Calculated properties

Sn5P6O24 [R-3], 119Sn Mössbauer parameters
functional: DFT (r2SCAN)
mean isomer shift against CaSnO3 or SnO2: 0.69 mm/s

Sn2Pt2Ba [P2_1/m], 119Sn Mössbauer parameters
functional: DFT (r2SCAN)
mean isomer shift against CaSnO3 or SnO2: 1.83 mm/s

Sn3AuRh4La2 [P-4m2], 119Sn Mössbauer parameters
functional: DFT (r2SCAN)
mean isomer shift against CaSnO3 or SnO2: 1.72 mm/s

YNiSn2 [Immm], 119Sn Mössbauer spectrum
functional: DFT (r2SCAN)
mean isomer shift against CaSnO3 or SnO2: 1.87 mm/s